Calculated properties

Eu₃SbN (#221) was studied in DFT (r2SCAN), where its magnetic moment equals 4.2 μB per atom. Within DFT (PBE), HoTiTa₃C₅ (#160) (NSP calculation) is found to have a shear modulus of 191 GPa and a Young's modulus of 461 GPa. NpPd₂Si₂ (#139) was studied in DFT (r2SCAN), where its volume equals 17 Å³ per atom. K₃VSnAs₄ (#4) was studied in DFT (r2SCAN), where its computed band gap equals 0.5 eV. Within r2SCAN+rVV10, Li2VS2 (P-3m1) is found to have a computed band gap of 1.8 eV. Within DFT (r2SCAN), CuTa(BO3)2 (R-3) is found to have a density of 6.04 g/cm³ and a cohesive energy of 6.47 eV/atom. Within DFT (r2SCAN), ScZrPt2 (Fm-3m) is found to have a density of 11.98 g/cm³, an energy above competing phases of 123 meV/atom, a cohesive energy of 6.41 eV/atom and a states at Fermi level of 0.83 per eV per atom. K₂GeTeO₆ (#163) was studied in r2SCAN+rVV10, where its volume equals 14 Å³ per atom.